Calculated properties

Ni2Si (Pnma), Fe on Si's site; r2SCAN; Bader charge on Fe: 0.53 e; local magnetic moment on Fe: 3.09 μB; relaxation volume ΔV_rel: 1.4 Å³; minimum Fe-Ni distance: 2.36 Å; minimum Fe-Si distance: 2.94 Å
Re (No. 194), substitutional Fe impurity (Fe_Re); r2SCAN; Bader charge on Fe: 0.24 e; local magnetic moment on Fe: 2.27 μB; relaxation volume ΔV_rel: -2.9 Å³; minimum Fe-Re distance: 2.71 Å
TiSi (No. 62), Fe incorporated on the Si sublattice (Fe_Si); r2SCAN; Bader charge on Fe: -1.04 e; local magnetic moment on Fe: 2.06 μB; relaxation volume ΔV_rel: 1.4 Å³; minimum Fe-Si distance: 2.36 Å; minimum Fe-Ti distance: 2.48 Å
Ta₄N₅ (No. 87), Feᵢ migration; r2SCAN; Bader atomic charge of iron in the transition-state configuration: 0.83 e; magnetic moment of Fe at the transition state: 2.55 μB; relaxation volume at the saddle point: 13.3 Å³; closest Fe-N contact in the saddle-point configuration: 1.97 Å; closest Fe-Ta contact in the saddle-point configuration: 2.50 Å
an extra Fe atom in amorphous Si3N4, charge -1, mean over cells' lowest sites; r2SCAN (remark: a learned potential made the glass; the guest binds to a flaw of the glass in some cells); Bader charge on the Fe atom: 0.55 e; total magnetic moment: 2.5 μB